Simulation summary

Within transition-state theory with Eckart tunneling on ωB97M-V//ωB97X-D3(BJ), gas-phase ligand exchange between Cu(acac)2 and AlH3 to give CuH(acac) and AlH2(acac) (acac: acetylacetonate) (remark: not checked against measurements; in ωB97M-V at 300 °C it's limited by collisions, so only an upper bound; a far lower saddle may exist; overstated, as the saddle lies below the reactants) is found to have a log10 rate constant (cm3 molecule-1 s-1, 100 °C, high-P limit) of -9.4, a log10 rate constant (cm3 molecule-1 s-1, 200 °C, high-P limit) of -9.3, a log10 rate constant (cm3 molecule-1 s-1, 300 °C, high-P limit) of -9.3 and a log10 rate constant (cm3 molecule-1 s-1, 400 °C, high-P limit) of -9.2.
Boron interstitial at the I2 intrinsic stacking fault on the (0001) plane in Zr (P63/mmc, #194) was studied in DFT-r2SCAN, where its shortest interatomic distance from B at its lowest-energy position in the fault equals 2.351 Å, its dNN(B) far from the fault equals 2.333 Å and its ΔV_rel at a site remote from the fault plane equals 10.8 Å³.
Within rev-vdW-DF2, MoO2Br2 on the (110) surface of molybdenum precovered with 3.6 C2H5 species per nm² (periodic surface cell of 1.12 square nanometres) (remark: this method missed its lab check on clean surfaces; the layer rearranges into a higher form than its reference, and a lower one may exist) is found to have a ΔE_ads (negative for stable adsorption) of -4.53 eV.
Lu2Ni2Al (Immm) (r2SCAN structure, axes a < b < c) was studied in DFT-HSE06, where its Fermi velocity averaged over the Fermi surface equals 6.63 ×10⁵ m/s.